compound, symmetry, case, theory, result
InAlP2, P3m1, "(11-20) surface, 10.0 Å film", PBEsol, mean distance to the nearest neighbour 2.391 Å; distance between the film's outermost nuclei 8.634 Å; shortest distance between two atoms 2.313 Å
MgWO4, I41/amd, "(110) surface, 7.1 Å film", PBEsol, mean distance to the nearest neighbour 1.832 Å; distance between the film's outermost nuclei 6.684 Å; shortest distance between two atoms 1.793 Å
wurtzite AlP, -, "(10-10)-oriented surface, 16.7 Å thick", r²SCAN, mean distance to the nearest neighbour 2.335 Å; distance between the film's outermost nuclei 14.84 Å; shortest distance between two atoms 2.241 Å
Rb2S3, Cmc21, "(100) surface, 15.1 Å film", PBE, mean distance to the nearest neighbour 2.580 Å; distance between the film's outermost nuclei 14.45 Å; shortest distance between two atoms 2.080 Å
3R-S2Ta, -, "2D sheet, N = 2 layers", r2SCAN+D3(BJ), mean distance to the nearest neighbour 2.468 Å; height between the outermost atoms 9.229 Å; mean spacing of the layers 6.123 Å
GeSi3TaW, #38, "(010)-oriented surface, 9.2 Å thick", PBEsol, mean distance to the nearest neighbour 2.581 Å; distance between the film's outermost nuclei 7.286 Å; shortest distance between two atoms 2.493 Å
TaW6, #12, "(001)-oriented surface, 21.0 Å thick", PBEsol, mean distance to the nearest neighbour 2.693 Å; distance between the film's outermost nuclei 19.67 Å; shortest distance between two atoms 2.590 Å
NaCl-type BiLu, -, "(001)-oriented surface, 12.5 Å thick", PBE, mean distance to the nearest neighbour 3.075 Å; distance between the film's outermost nuclei 9.756 Å; shortest distance between two atoms 3.018 Å